Computed values

| formula | symmetry | method | result |
|---|---|---|---|
| BiTlRb₂F₆ | P2₁/c, No. 14 | r2SCAN meta-GGA | mean atoms-in-molecules (AIM) basin volume for Rb 27.3 Å³; mean atoms-in-molecules (AIM) basin volume for Tl 30.6 Å³; mean atoms-in-molecules (AIM) basin volume for Bi 17.7 Å³; mean atoms-in-molecules (AIM) basin volume for F 18.5 Å³ |
| Ba3Au3Zn | C2/m | r2SCAN meta-GGA | mean atoms-in-molecules (AIM) basin volume for Ba 29.7 Å³; mean atoms-in-molecules (AIM) basin volume for Au 36.3 Å³; mean atoms-in-molecules (AIM) basin volume for Zn 21.8 Å³ |
| Cs2PtCl4 | P4/mmm | r²SCAN+rVV10 | mean atoms-in-molecules (AIM) basin volume for Cs 37.1 Å³; mean atoms-in-molecules (AIM) basin volume for Pt 26.8 Å³; mean atoms-in-molecules (AIM) basin volume for Cl 31.1 Å³ |
| LaPtGaSi | Cmcm | r2SCAN meta-GGA | mean atoms-in-molecules (AIM) basin volume for La 22.1 Å³; mean atoms-in-molecules (AIM) basin volume for Pt 24.8 Å³; mean atoms-in-molecules (AIM) basin volume for Ga 22.9 Å³; mean atoms-in-molecules (AIM) basin volume for Si 12.4 Å³ |
| NiPNO₅ | Pmn2₁, No. 31 | r²SCAN+U+rVV10 | mean atoms-in-molecules (AIM) basin volume for Ni 11.5 Å³; mean atoms-in-molecules (AIM) basin volume for P 2.8 Å³; mean atoms-in-molecules (AIM) basin volume for N 10.7 Å³; mean atoms-in-molecules (AIM) basin volume for O 15.6 Å³ |
| Ga₃ZnHf₃ | C2/m, No. 12 | r2SCAN meta-GGA | mean atoms-in-molecules (AIM) basin volume for Hf 16.1 Å³; mean atoms-in-molecules (AIM) basin volume for Zn 16.1 Å³; mean atoms-in-molecules (AIM) basin volume for Ga 19.8 Å³ |
| Fe₄TiSi₂ | P4₂/mnm, No. 136 | r2SCAN meta-GGA | mean atoms-in-molecules (AIM) basin volume for Ti 10.8 Å³; mean atoms-in-molecules (AIM) basin volume for Fe 11.7 Å³; mean atoms-in-molecules (AIM) basin volume for Si 15.6 Å³ |
| K₃ErS₃O₁₂ | Pc, No. 7 | r2SCAN meta-GGA | mean atoms-in-molecules (AIM) basin volume for K 20.0 Å³; mean atoms-in-molecules (AIM) basin volume for Er 12.3 Å³; mean atoms-in-molecules (AIM) basin volume for S 3.5 Å³; mean atoms-in-molecules (AIM) basin volume for O 16.2 Å³ |
| Ce₄Si₃S₁₂ | R3c, No. 161 | r2SCAN meta-GGA | mean atoms-in-molecules (AIM) basin volume for Ce 20.2 Å³; mean atoms-in-molecules (AIM) basin volume for Si 5.5 Å³; mean atoms-in-molecules (AIM) basin volume for S 27.8 Å³ |
| Mg3Pd3Sn | Cmmm | r2SCAN meta-GGA | mean atoms-in-molecules (AIM) basin volume for Mg 6.7 Å³; mean atoms-in-molecules (AIM) basin volume for Pd 27.1 Å³; mean atoms-in-molecules (AIM) basin volume for Sn 25.5 Å³ |
| NbAgZn6 | P4/mmm | r2SCAN meta-GGA | mean atoms-in-molecules (AIM) basin volume for Nb 16.0 Å³; mean atoms-in-molecules (AIM) basin volume for Ag 17.5 Å³; mean atoms-in-molecules (AIM) basin volume for Zn 14.3 Å³ |
| La3CeO6 | R-3 | r²SCAN+U | mean atoms-in-molecules (AIM) basin volume for La 20.3 Å³; mean atoms-in-molecules (AIM) basin volume for Ce 18.3 Å³; mean atoms-in-molecules (AIM) basin volume for O 17.2 Å³ |
| PdIrP | P4/nmm, No. 129 | r2SCAN meta-GGA | mean atoms-in-molecules (AIM) basin volume for Ir 15.7 Å³; mean atoms-in-molecules (AIM) basin volume for Pd 16.5 Å³; mean atoms-in-molecules (AIM) basin volume for P 12.3 Å³ |
| NaCo(HCO₂)₃ | C2, No. 5 | r²SCAN+U | mean atoms-in-molecules (AIM) basin volume for Na 8.0 Å³; mean atoms-in-molecules (AIM) basin volume for Co 9.6 Å³; mean atoms-in-molecules (AIM) basin volume for H 7.8 Å³; mean atoms-in-molecules (AIM) basin volume for C 6.5 Å³; mean atoms-in-molecules (AIM) basin volume for O 16.3 Å³ |
| Pd₆Fe₂Mn | C2/m, No. 12 | r2SCAN meta-GGA | mean atoms-in-molecules (AIM) basin volume for Mn 10.9 Å³; mean atoms-in-molecules (AIM) basin volume for Fe 11.0 Å³; mean atoms-in-molecules (AIM) basin volume for Pd 16.3 Å³ |
| MgS | F-43m | r2SCAN meta-GGA | mean atoms-in-molecules (AIM) basin volume for Mg 6.3 Å³; mean atoms-in-molecules (AIM) basin volume for S 39.0 Å³ |
| Ba2AgCuS2F2 | P-4m2 | r2SCAN meta-GGA | mean atoms-in-molecules (AIM) basin volume for Ag 18.3 Å³; mean atoms-in-molecules (AIM) basin volume for Ba 23.9 Å³; mean atoms-in-molecules (AIM) basin volume for Cu 14.2 Å³; mean atoms-in-molecules (AIM) basin volume for S 25.8 Å³; mean atoms-in-molecules (AIM) basin volume for F 14.6 Å³ |
| U₂NiLiS₅ | Cmc2₁, No. 36 | r2SCAN meta-GGA | mean atoms-in-molecules (AIM) basin volume for Li 3.6 Å³; mean atoms-in-molecules (AIM) basin volume for Ni 11.8 Å³; mean atoms-in-molecules (AIM) basin volume for U 19.1 Å³; mean atoms-in-molecules (AIM) basin volume for S 23.4 Å³ |
| Mg2InTi3S8 | R-3m | r2SCAN meta-GGA | mean atoms-in-molecules (AIM) basin volume for Mg 6.5 Å³; mean atoms-in-molecules (AIM) basin volume for In 15.1 Å³; mean atoms-in-molecules (AIM) basin volume for Ti 9.9 Å³; mean atoms-in-molecules (AIM) basin volume for S 28.9 Å³ |
| SnFe₂TlCl₈ | P1, No. 1 | r²SCAN+U+rVV10 | mean atoms-in-molecules (AIM) basin volume for Tl 31.4 Å³; mean atoms-in-molecules (AIM) basin volume for Fe 11.8 Å³; mean atoms-in-molecules (AIM) basin volume for Sn 26.1 Å³; mean atoms-in-molecules (AIM) basin volume for Cl 31.4 Å³ |
| Y4MgAu | F-43m | r2SCAN meta-GGA | mean atoms-in-molecules (AIM) basin volume for Y 23.9 Å³; mean atoms-in-molecules (AIM) basin volume for Mg 33.6 Å³; mean atoms-in-molecules (AIM) basin volume for Au 40.0 Å³ |
| CoNi₂Se₄ | Imma, No. 74 | r2SCAN meta-GGA | mean atoms-in-molecules (AIM) basin volume for Ni 12.2 Å³; mean atoms-in-molecules (AIM) basin volume for Co 10.1 Å³; mean atoms-in-molecules (AIM) basin volume for Se 21.4 Å³ |
| SnIrBa₄ | C2/c, No. 15 | r2SCAN meta-GGA | mean atoms-in-molecules (AIM) basin volume for Ba 35.8 Å³; mean atoms-in-molecules (AIM) basin volume for Ir 34.8 Å³; mean atoms-in-molecules (AIM) basin volume for Sn 61.5 Å³ |
| ScYO₂S | P2₁/m, No. 11 | r2SCAN meta-GGA | mean atoms-in-molecules (AIM) basin volume for Y 13.2 Å³; mean atoms-in-molecules (AIM) basin volume for Sc 9.8 Å³; mean atoms-in-molecules (AIM) basin volume for O 13.6 Å³; mean atoms-in-molecules (AIM) basin volume for S 33.1 Å³ |